Within optB88-vdW//r2SCAN+rVV10, the reaction C3H9OSi* + H* → C3H10OSi at a full inhibitor layer of hexamethyldisilazane (bound by SiMe3(NHSiMe3) + H* → SiC3H9* + SiC3H11N; 2.8 per nm²) on amorphous SiO2 surface with an OH density of 4.1 nm⁻² (simulation cell cross-section 1.45 nm²) (remark: r2SCAN+rVV10 missed its lab check on layers' densities and losses; one patch of a glass that a learned potential made; the slab has a lower form) is found to have an energy of reaction to the adsorbed products of 1.36 eV, a ΔE_rxn to the separated products of 2.21 eV and a ΔE_des (gaseous product) of 0.84 eV. the elementary step CCH2CHC* + O* → CCHCHC* + OH* on Ru(0001) was studied in optB88-vdW//rev-vdW-DF2 (remark: not checked against measurements), where its reaction energy for separately adsorbed reactants and products equals 0.37 eV.